Q: What does r2SCAN give for cleavage along the (110) plane of barium zirconate (BaZrO3) (Pm-3m) (Pm-3m perovskite, cleavage through an atomic plane with its atoms shared between the two fracture surfaces, O termination on both) (remark: not checked against measurements; this cut was chosen for its relaxed work, and a flat one may break fewer bonds)?
A: The rigid W_sep (both faces together, unrelaxed) is 4.62 J/m2, the theoretical cohesive strength for rigid-block separation is 28.7 GPa, the displacement jump at peak traction is 0.6 angstrom and the unrelaxed cleavage energy per broken bond is 0.90 eV.